Simulation summary

formula  symmetry  case  functional  remark  result  experiment
Bi2SeS  R3m  -  DFT (PBEsol)  -  calculated band gap 0.00 eV  -
intermetallic Ti10AlGa  C2/m, #12  -  DFT (PBEsol)  -  mean density of states in a window of roughly ±0.4 eV centred on EF 1.256 states/eV per atom; Voigt–Reuss–Hill shear modulus 48.55 GPa; E_Hill 128.3 GPa; highest phonon frequency at q = 0 for the cell used in the calculation 309.9 cm⁻¹; enthalpy of mixing ΔH_mix from the Cmmm end members Ti5Al and Ti5Ga 0.856 meV atom⁻¹; ν (Hill average) 0.322  -
SrCaLa2Pd4As4  C2/m, #12  -  hybrid DFT (HSE06)  -  mean density of states in a window of roughly ±0.4 eV centred on EF 0.228 states/eV per atom; enthalpy of mixing ΔH_mix from the P-3m1 end members SrLaPd2As2 and CaLaPd2As2 4.716 meV atom⁻¹  -
TaAl  Cmmm  -  DFT (r2SCAN)  -  formation enthalpy -0.28 eV atom⁻¹  TaAl (phase not stated): formation enthalpy = -19.2 kcal/mol (298 K)
lutetium gallium germanide LuGa2Ge2  I4/mmm, #139  -  DFT (PBEsol)  -  ρλ figure of merit for c-axis transport 20.66 10⁻¹⁶ Ω m²  -
intermetallic Ru2CuAl9  P-3m1, #164  -  HSE12s  -  atomic volume 14.3 A^3/atom  -
MoPt2-type VPt2  Immm  -2.25% biaxial strain in the (010) plane  HSEsol  without LO-TO splitting  ω_max(Γ) 249 cm⁻¹  -
intermetallic Ag10InSn  C2/m, #12  +1.5% biaxial strain parallel to (001)  DFT (PBEsol)  -  lowest optical-branch frequency at the BZ center (negative for an imaginary mode) 42.54 cm⁻¹  -
Sc2TeSe  P-6m2, #187  -  SG4  without LO-TO splitting  ω_max(Γ) 259 cm⁻¹  -
LiCa2PO  P4/mmm  -  DFT (PBEsol)  -  elastic stiffness c13 29.61 GPa; elastic stiffness c33 130.2 GPa; elastic stiffness c44 53.48 GPa; ν (Hill average) 0.185; vL (polycrystal) 7.466 km s⁻¹; transverse elastic wave velocity in the polycrystal 4.640 km s⁻¹  -
intermetallic BaCdCu2Zn  I-4m2, #119  -  DFT (LDA)  doubtful: it includes the strain energy of another functional's geometry  formation enthalpy -0.03 eV atom⁻¹  -
strontium mercury germanide SrHg2Ge2  I4/mmm, #139  -  rev-vdW-DF2  without LO-TO splitting  ω_max(Γ) 129 cm⁻¹  -